Cu2Se (R-3m): theory against experiment

### Lattice constant a
| source | value | notes |
|---|---|---|
| measured | 4.123 Å | α, hexagonal axes, structure disputed |
| GGA-PBEsol | 7.156 Å | calculated |

### Lattice constant c
| source | value | notes |
|---|---|---|
| measured | 20.449 Å | α, hexagonal axes, structure disputed |
| GGA-PBEsol | 8.097 Å | calculated |